First-principles data

According to EAM (force field), Co2 Pd1 Pt1 in P4mm has a G_Hill of 65.57 GPa, a VRH Young's modulus of 178.1 GPa, a C11 of 315.9 GPa, a C12 of 135.4 GPa, a C13 of 185.3 GPa and a C33 of 239.1 GPa.
At the PET-OMat-S (machine-learned potential) level, C3 Hf2 V1 in I4/mmm shows a G_Hill of 171.4 GPa, a VRH Young's modulus of 415.7 GPa, a C11 of 463.9 GPa, a C12 of 151.8 GPa, a C13 of 104.3 GPa and a C33 of 518.9 GPa.